Calculated properties

crystal	system	functional	shortest N–Ga bond length, q = 0 [Å]	displacement of N from the lattice site in charge state 0 [Å]	shortest N–Ga bond length, q = -1 [Å]	displacement of N from the lattice site in charge state -1 [Å]
GaP	N atom occupying a P lattice site	DD-RSH-CAM	2.07	0.00	2.03	0.02